DFT results

vacant O site near the interface of amorphous Al2O3 on bixbyite-phase In2O3(001), 2.4 Å into the bixbyite In2O3 from interface 1, at a site bonded to 4 In by HISS (remark: one site in one model; a metastable level in HSE06; the same calculation in HSE06 missed its lab check) => thermodynamic charge transition level ε(+2/+1) above the valence-band maximum of bixbyite In2O3 3.53 eV, thermodynamic charge transition level ε(+1/0) above the valence-band maximum of bixbyite In2O3 3.36 eV